DFT results

symmetric Σ11 (113)/[1-10] tilt boundary in FCC Rh by r²SCAN -> r_max of interstitial sites (site centre to nearest nucleus) 2.05 Å
Σ75 (7-51)[11-2] symmetric tilt grain boundary in rock-salt TiN by r²SCAN -> r_max of interstitial sites (site centre to nearest nucleus) 2.10 Å
the Σ13 (31-40) twin boundary in WC-type TaN by r²SCAN (remark: a lower structure may exist) -> r_max of interstitial sites (site centre to nearest nucleus) 2.16 Å
Σ3 (11-1)/(-1-15)[1-10] ATGB of CsCl-type RhAl by r²SCAN -> r_max of interstitial sites (site centre to nearest nucleus) 2.07 Å
Σ21 (541)[-111] symmetric tilt grain boundary in CsCl-type RuAl by r²SCAN -> r_max of interstitial sites (site centre to nearest nucleus) 2.08 Å
[1-10] STGB Σ99(771) of fcc-Al by r²SCAN -> r_max of interstitial sites (site centre to nearest nucleus) 2.23 Å
Σ53 (6-41)[11-2] symmetric tilt grain boundary in CsCl-type IrAl by r²SCAN -> r_max of interstitial sites (site centre to nearest nucleus) 2.20 Å
(012) twin boundary in m-ZrO2 by r²SCAN (remark: a lower structure may exist; may depend on the cell's size) -> r_max of interstitial sites (site centre to nearest nucleus) 2.25 Å
the Σ39 (752)[-111] symmetric tilt grain boundary in fcc Cu by r²SCAN -> r_max of interstitial sites (site centre to nearest nucleus) 2.02 Å
Σ51 (117)[1-10] symmetric tilt grain boundary in rock-salt TiC by r²SCAN -> r_max of interstitial sites (site centre to nearest nucleus) 2.34 Å
Σ7 (321)[-111] symmetric tilt grain boundary in rock-salt HfN by r²SCAN -> r_max of interstitial sites (site centre to nearest nucleus) 2.17 Å
Σ81 (778)[1-10] symmetric tilt grain boundary in bcc Ta by r²SCAN (remark: a lower structure may exist; may depend on the cell's size) -> r_max of interstitial sites (site centre to nearest nucleus) 2.15 Å
the asymmetric 33.6° grain boundary (-2 -13 5)/(-3 -3 2) (Σ33) in fcc Ir by r²SCAN -> r_max of the interstitial voids (to the nearest nucleus) 2.22 Å
(210) twin boundary in C54-structured TiSi2, a < b < c by r²SCAN -> r_max of interstitial sites (site centre to nearest nucleus) 2.16 Å
Σ3 (771)/(113)[1-10] asymmetric tilt GB in B1-MgO by r²SCAN -> r_max of interstitial sites (site centre to nearest nucleus) 2.01 Å
(11-22)[1-100] symmetric tilt grain boundary in AlB2-type TiB2 by r²SCAN -> r_max of interstitial sites (site centre to nearest nucleus) 1.80 Å
symmetric Σ11 (113)/[1-10] tilt boundary in FCC Ag by r²SCAN -> r_max of interstitial sites (site centre to nearest nucleus) 2.21 Å
Sc-rich APB on (1 0 0) with R = 1/2[1 -1 1] in CsCl-type ScAl by r²SCAN (remark: without spin, though a magnetic state lies lower) -> r_max of the interstitial voids (to the nearest nucleus) 2.03 Å
Σ21 (541)[-111] symmetric tilt grain boundary in bcc Fe by r²SCAN (remark: r2SCAN probably overstates its magnetism) -> r_max of interstitial sites (site centre to nearest nucleus) 1.74 Å
(214) twin boundary in MoSi2 with the C11b structure by r²SCAN -> r_max of interstitial sites (site centre to nearest nucleus) 2.28 Å
Σ11 (332)[1-10] symmetric tilt grain boundary in diamond-cubic C by r²SCAN -> r_max of interstitial sites (site centre to nearest nucleus) 1.81 Å
Σ29 (520)[001] symmetric tilt grain boundary in diamond-cubic Si by r²SCAN -> r_max of interstitial sites (site centre to nearest nucleus) 2.58 Å
Σ21 (541)[-111] symmetric tilt grain boundary in CsCl-type NiAl by r²SCAN -> r_max of interstitial sites (site centre to nearest nucleus) 1.87 Å
hcp Re (10-16)[1-210] symmetric tilt grain boundary by r²SCAN (remark: may depend on the cell's size) -> r_max of interstitial sites (site centre to nearest nucleus) 2.08 Å